First-principles data

crystal; space group; case; method; result
KCdInCl6; No. 149; -; GGA-PBEsol; volume 29.2 Å³ per atom
Co4Pd3Ni; No. 71; -; MACE-MPA-0 (machine-learned potential); ΔE_f 0.05 eV/atom
In8As7Sb; No. 146; +3% uniaxial strain along [11-20]; r²SCAN; volume 27.2 Å³ per atom
RhAl3; No. 194; -; rSCAN; ΔE_f -0.70 eV/atom